Calculated properties

Hf3TiCN3 [Immm]
functional: DFT (PBEsol)
heat of formation: -1.7 eV/atom

TiPtSSe3 [P3m1]
functional: BEEF-vdW
remark: doubtful: it relaxed to a cell whose proportions differ from the given one's by over 8%
heat of formation: -0.7 eV/atom

In2Ga5P3As4 [R3m]
functional: DFT-LDA
heat of formation: -0.3 eV/atom

NbNi6Ga [P4/mmm]
functional: DFT-LDA
remark: doubtful: it includes the strain energy of another functional's geometry
heat of formation: -0.4 eV/atom

Ni9Ga2Ge [P-3m1]
functional: PET-OMat-S (machine-learned potential)
heat of formation: -0.3 eV/atom

MgMn3STe3 [Amm2]
functional: WC
remark: not the ground state; doubtful: it includes the strain energy of another functional's geometry
heat of formation: -0.2 eV/atom

CsRbMg2P2 [P4mm]
functional: PET-OMAD-S (machine-learned potential)
heat of formation: -0.6 eV/atom

NiPtAl2 [P4/mmm]
functional: r2SCAN meta-GGA
heat of formation: -0.8 eV/atom

LuCuSi [P6_3/mmc]
functional: PET-OMAD-S (machine-learned potential)
heat of formation: -0.6 eV/atom

ZrTiGeS6 [P3m1]
functional: HSE06+D3(BJ)
heat of formation: -1.3 eV/atom

AuAg3In2 [Pm]
functional: r2SCAN+rVV10
heat of formation: -0.1 eV/atom

In5GaAs2Bi4 [C2]
functional: vdW-DF2
heat of formation: -0.1 eV/atom

Ba4Pt2ZnCuSb4 [Imm2]
functional: r2SCAN+SOC
remark: doubtful: it includes the strain energy of another functional's geometry
heat of formation: -1.0 eV/atom

Cu2CdSiSTe2Se [Cm]
functional: TPSS
remark: doubtful: it includes the strain energy of another functional's geometry
heat of formation: -0.2 eV/atom

HgMg3Se4 [P-43m]
functional: HSE06 hybrid DFT
heat of formation: -1.1 eV/atom

V2Ga [I4/mmm]
functional: DFT-LDA
heat of formation: -0.2 eV/atom

Ti4InSiN2 [P-6m2]
functional: r2SCAN+SOC
heat of formation: -1.3 eV/atom

GaAsSSe3 [P1]
functional: DFT-LDA
heat of formation: -0.2 eV/atom

W3Rh2Pt [P4/mmm]
functional: DFT-LDA
remark: doubtful: it includes the strain energy of another functional's geometry
heat of formation: -0.2 eV/atom

InGaSe2 [C2/c]
functional: MACE-MPA-0 (machine-learned potential)
heat of formation: -0.5 eV/atom

HgIn4As4Te [R3m]
functional: HSE06 hybrid DFT
heat of formation: -0.3 eV/atom

Zr2CSb [P6_3/mmc]
functional: MACE-MPA-0 (machine-learned potential)
heat of formation: -0.8 eV/atom

KTaF6 [Fm-3m]
functional: HSE06 hybrid DFT
remark: doubtful: it includes the strain energy of another functional's geometry
heat of formation: -3.4 eV/atom

Mo3C [Immm]
functional: r2SCAN+rVV10
heat of formation: 0.0 eV/atom